At the r²SCAN with HSE06 band edges level, a Ni interstitial in periclase (MgO) (with the pure elements as reservoirs) (remark: a lower state may be missing; not checked against measurements) shows a formation energy for EF in the middle of the band gap of 7.31 eV and a thermodynamically stable charge state at EF = E_VBM + Eg/2 of 1 e.
At the rev-vdW-DF2 with HSE06 band edges level, substitutional As on the N site in beta-N4Si3 (P6_3/m, hexagonal) (on the 6h site with 3 Si neighbours at a mean 1.74 Å, with the pure elements as reservoirs) (remark: not converged with the cell's size; not checked against measurements) shows a formation energy for EF in the middle of the band gap of 5.96 eV and a thermodynamically stable charge state at EF = E_VBM + Eg/2 of 0.00 e.
At the r²SCAN with HSE06 band edges level, an O interstitial in ordered In0.125Al0.875N (Cm, monoclinic) (an ordered alloy, with the pure elements as reservoirs) (remark: a lower state may be missing; not checked against measurements) shows a formation energy for EF in the middle of the band gap of 0.75 eV and a thermodynamically stable charge state at EF = E_VBM + Eg/2 of 0.00 e.
At the HSE06 level, In on Si's site in diamond cubic Si (Fd-3m) (with the pure elements as reservoirs) (remark: not checked against measurements) shows a formation energy for EF in the middle of the band gap of 1.50 eV, a thermodynamically stable charge state at EF = E_VBM + Eg/2 of -1 e, a formation energy (charge 0, Fermi level at VBM) of 1.74 eV and a formation energy (charge -1, Fermi level at VBM) of 2.07 eV.